Calculated properties

a mean-field microkinetic model on rev-vdW-DF2 (worse than guessing on published processes) run on Cu(acac)2-based thermal ALD of copper on copper (111) with H₂ as the reactant gas, doses: 10 Pa for 2 s then 100 Pa for 10 s, with 5 s purges, acac: acetylacetonate (remark: this model missed its lab check; the precursor already loosens a ligand as it lands; the model has no sink for the precursor's carbon, so any that stays limits growth; self-limited growth) finished: net Cu growth per cycle at 100 °C = 1.3 atoms/nm², net Cu growth per cycle at 300 °C = 3.3 atoms/nm², net Cu growth per cycle at 400 °C = 5.8 atoms/nm²
a mean-field microkinetic model on optB88-vdW//rev-vdW-DF2 (worse than guessing on published processes) run on thermal ALD of CuAl2 on Al-terminated θ-CuAl2(001) from [CuI]3, then Al(CH3)3, doses: 10 Pa for 2 s then 100 Pa for 10 s, with 5 s purges (remark: this model missed its lab check; growth may be false or begin too cold, as the functionals may put it too far downhill; growth from the precursor alone may be false; saturation is unsure, as dense layers rebuild the surface; unlimited, CVD-like growth from an endless supply of gas, off the film's composition, with solid C favoured; not yet steady) finished: net Cu growth per cycle at 200 °C = 0.47 atoms/nm², net Al growth per cycle at 300 °C = 0.75 atoms/nm², net Cu growth per cycle at 300 °C = 5.4 atoms/nm²